Calculated properties

Within r2SCAN+SOC, a neutral magnesium-on-lanthanum antisite in MgLa2Sn9 intermetallic in P4/mmm, #123 (24-atom supercell, elemental reference states) is found to have a defect formation enthalpy ΔHf of 2.57 eV.
A neutral manganese-on-silicon antisite (5-fold site) in lanthanum yttrium manganese silicide (LaYMn4Si4) in P4/mmm, #123 (30-atom supercell, elemental reference states) was studied in r2SCAN (remark: doubtful), where its defect formation enthalpy ΔHf equals 2.11 eV.
Within r2SCAN+SOC, a neutral Ga vacancy (site 2 of 5) in Ba2InGa7 in P-4m2 (30-atom cell, from the pure elements) (remark: doubtful: it includes the strain energy of another functional's geometry) is found to have a defect formation enthalpy ΔHf of 0.72 eV.
A neutral zinc vacancy in TiNbPdZn intermetallic in P4mm, #99 (32-atom supercell, elemental reference states) was studied in r2SCAN, where its defect formation enthalpy ΔHf equals 1.91 eV.
A neutral carbon-on-boron antisite in rubidium tetracyanoborate (RbBC4N4) in I41/a, #88 (40-atom supercell, elemental reference states) was studied in HSE06 (remark: doubtful: it includes the strain energy of another functional's geometry), where its defect formation enthalpy ΔHf equals 5.41 eV.
Within PET-OMat-S (machine-learned potential), a neutral silicon vacancy (next to 6 Ru and 3 Zr) in zirconium ruthenium silicide (ZrRuSi) in Cc, #9 (36-atom supercell, elemental reference states) is found to have a defect formation enthalpy ΔHf of 3.27 eV.
Within SevenNet-l3i5 (machine-learned potential), a neutral As vacancy in InGa3AsSb3 in Pmm2 (32-atom cell, from the pure elements) is found to have a defect formation enthalpy ΔHf of 1.94 eV.
A neutral rhodium-on-lanthanum antisite in La3Rh2AgIn3 intermetallic in P31m, #157 (27-atom supercell, elemental reference states) was studied in PET-MAD-S 1.6 (machine-learned potential), where its defect formation enthalpy ΔHf equals 2.52 eV.
Within PBEsol, a neutral N interstitial in HfPt7 in C2/m (32-atom cell, Pt-rich) is found to have a defect formation enthalpy ΔHf of 2.73 eV.
A neutral iridium vacancy (site 1 of 3) in YIr3 intermetallic in C2/m, #12 (Y-rich environment, 36 atoms per supercell) was studied in HSE06 (remark: doubtful: it includes the strain energy of another functional's geometry), where its defect formation enthalpy ΔHf equals 1.09 eV.
Within rev-vdW-DF2, a neutral platinum vacancy in PtSTe in P21/m, #11 (24-atom supercell, elemental reference states) (remark: doubtful: it includes the strain energy of another functional's geometry) is found to have a defect formation enthalpy ΔHf of 1.83 eV.
A neutral aluminum self-interstitial in La5Ru3Al2 intermetallic in I213, #199 (40-atom supercell, elemental reference states) was studied in PET-OMAD-S (machine-learned potential), where its defect formation enthalpy ΔHf equals 1.52 eV.
Within r2SCAN, neutral hydrogen at an interstitial site in Nb5Pd2 intermetallic in I4/mmm, #139 (Nb-rich environment, 35 atoms per supercell) is found to have a defect formation enthalpy ΔHf of -0.36 eV.
Neutral copper at an interstitial site in Cs2SrMgBi2 intermetallic in P-4m2, #115 (24-atom supercell, elemental reference states) was studied in LDA (remark: doubtful: it includes the strain energy of another functional's geometry), where its defect formation enthalpy ΔHf equals 1.43 eV.
A neutral germanium-on-gold antisite in calcium gold aluminum germanide (CaAuAl4Ge2) in R-3m, #166 (32-atom supercell, elemental reference states) was studied in SevenNet-0 (machine-learned potential), where its defect formation enthalpy ΔHf equals 1.61 eV.
A neutral Ta-on-V antisite in TaVW4Mo2 in P-4m2 (32-atom cell, from the pure elements) was studied in r2SCAN+D3(BJ)-ATM, where its defect formation enthalpy ΔHf equals -0.06 eV.
Within HSE06, a neutral gold vacancy (next to 8 Au and 4 Pd) in PdAu6Cu intermetallic in P4/mmm, #123 (32-atom supercell, elemental reference states) (remark: doubtful: it includes the strain energy of another functional's geometry) is found to have a defect formation enthalpy ΔHf of 0.98 eV.
A neutral hafnium vacancy in HfMoCr4 intermetallic in F-43m, #216 (24-atom supercell, elemental reference states) was studied in AM05 (remark: doubtful: it includes the strain energy of another functional's geometry), where its defect formation enthalpy ΔHf equals 4.61 eV.
A neutral N vacancy (next to 3 Nb and 3 Ta) in Ta3Nb2N5 in P-6m2 (40-atom cell, from the pure elements) was studied in r2SCAN, where its defect formation enthalpy ΔHf equals 5.03 eV.
A neutral H interstitial in AgTl2AsSe4 in P1 (32-atom cell, from the pure elements) was studied in MACE-MPA-0 (machine-learned potential), where its defect formation enthalpy ΔHf equals 0.23 eV.
A neutral aluminum vacancy (next to 9 Al and 2 Mn) in MnCoAl12 intermetallic in Amm2, #38 (28-atom supercell, elemental reference states) was studied in HSE06 (remark: doubtful: it includes the strain energy of another functional's geometry), where its defect formation enthalpy ΔHf equals 1.59 eV.
A neutral palladium vacancy in Zr2Nb2Pd intermetallic in I4/mmm, #139 (25-atom supercell, elemental reference states) was studied in rSCAN (remark: doubtful: it includes the strain energy of another functional's geometry), where its defect formation enthalpy ΔHf equals 2.45 eV.
Within r2SCAN, a neutral ruthenium-on-aluminum antisite (next to 4 Al, 2 Ru and 8 Ti) in Ti4TaRu3Al2 intermetallic in P4mm, #99 (40-atom supercell, elemental reference states) is found to have a defect formation enthalpy ΔHf of -1.14 eV.
A neutral Sr vacancy in SrYAgSe3 in P21/m (24-atom cell, from the pure elements) was studied in r2SCAN, where its defect formation enthalpy ΔHf equals 6.21 eV.
Within HSE06, a neutral Ba-on-Pb antisite (site 1 of 2) in BaPb2Ti3O9 in Pm (30-atom cell, from the pure elements) (remark: doubtful: it includes the strain energy of another functional's geometry) is found to have a defect formation enthalpy ΔHf of -4.32 eV.
A neutral Pt vacancy in ZrPtSi2 in P21/m (32-atom cell, from the pure elements) was studied in r2SCAN+D3(BJ)-ATM+SOC (remark: doubtful: it includes the strain energy of another functional's geometry), where its defect formation enthalpy ΔHf equals 3.46 eV.
A neutral rhodium vacancy (site 2 of 2) in barium rhodium silicide (BaRh2Si9) in P-1, #2 (48-atom supercell, elemental reference states) was studied in r2SCAN, where its defect formation enthalpy ΔHf equals 4.84 eV.
A neutral Ta vacancy (site 2 of 2) in TaNbP2 in C2 (36-atom cell, from the pure elements) was studied in PBEsol (remark: doubtful), where its defect formation enthalpy ΔHf equals 4.68 eV.
Within PET-OMat-S (machine-learned potential), a neutral indium vacancy (site 1 of 4) in In4S3Se3 in Cm, #8 (30-atom supercell, elemental reference states) is found to have a defect formation enthalpy ΔHf of 3.38 eV.
Neutral hydrogen at an interstitial site in lanthanum gallium selenide (LaGaSe2) in Pmn21, #31 (32-atom supercell, elemental reference states) was studied in r2SCAN, where its defect formation enthalpy ΔHf equals 0.99 eV.
Within PBEsol, a neutral magnesium vacancy in lithium magnesium iridium oxide (Li2MgIrO4) in P2/m, #10 (32-atom supercell, elemental reference states) is found to have a defect formation enthalpy ΔHf of 5.16 eV.
Neutral hydrogen at an interstitial site in yttrium hafnium antimonide (YHfSb) in P4/nmm, #129 (24-atom supercell, elemental reference states) was studied in HSE06 (remark: doubtful: it includes the strain energy of another functional's geometry), where its defect formation enthalpy ΔHf equals -0.70 eV.